Simulation summary

With r2SCAN+rVV10, we obtain for CsAgB₂Cl₈ in #147 a hole effective mass in the ab plane of 2.7 m_e and a hole mass parallel to the c-axis of 36 m_e.
Calculations on KNaCuP2O7 in P21/c with DFT-r2SCAN yield an effective mass of holes in the a direction of 27 m_e.
Calculations on Tl₂InAlSe₄ in #5 with r2SCAN+rVV10 yield a mh* (18° from a*) of 0.52 m_e, a hole eff. mass (18° from c) of 0.77 m_e and a hole effective mass along the b axis of 0.85 m_e.
Calculations on C₁₂H₈CdN₂O₃S₂ in #2 with r2SCAN+rVV10 yield a hole effective mass mh* at 23° from [100] of 7.6 m_e, a hole mass mh at 15 degrees from [011̄] of 19 m_e and a hole mass mh at 10 degrees from [11̄1̄] of 29 m_e.
With r2SCAN+U+rVV10, we obtain for KTlV₂Br₈ in #148 a hole effective mass in the ab plane of 15 m_e and a hole mass parallel to the c-axis of 11 m_e.
Calculations on RbLiZnBr₄ in #11 with r2SCAN+rVV10 yield a hole effective mass along the b axis of 0.55 m_e and an effective mass of holes in the a direction of 3.5 m_e.
Calculations on KFe₃(CO₃)₄ in #5 with r2SCAN+U yield a hole effective mass along the b axis of 23 m_e.
Calculations on CsMnPO4 in Pna21 with r2SCAN+U yield a hole mass parallel to the c-axis of 3.2 m_e and an effective mass of holes in the a direction of 30 m_e.
Calculations on TeS7Br2 in Pnma with r2SCAN+rVV10 yield a hole mass parallel to the c-axis of 2.9 m_e, a hole effective mass along the b axis of 5.3 m_e and an effective mass of holes in the a direction of 6.7 m_e.
With DFT-r2SCAN, we obtain for NaGaH₃BP₂O₁₀ in #15 an effective mass of holes at 2° to the ab-plane normal of 6.8 m_e, a hole effective mass along the b axis of 10 m_e and a hole effective mass mh* at 2° from [100] of 16 m_e.
With DFT-r2SCAN, we obtain for Nb3Sb(PO4)6 in R3 a hole effective mass in the ab plane of 9.5 m_e and a hole mass parallel to the c-axis of 10 m_e.
Calculations on CsLiVCl₆ in #149 with r2SCAN+U+rVV10 yield a hole effective mass in the ab plane of 10 m_e and a hole mass parallel to the c-axis of 21 m_e.